Sr₃Fe₂TiO₈ (space group No. 123) / r²SCAN+U / E_form: -2.76 eV atom⁻¹
Sm₂TaC₂N (space group No. 164) / r2SCAN / E_form: -0.86 eV atom⁻¹
GeSiSe₃ (space group No. 14) / r²SCAN+D4 / E_form: -0.36 eV atom⁻¹
Rb₂CdO₂ (space group No. 60) / r2SCAN / E_form: -1.25 eV atom⁻¹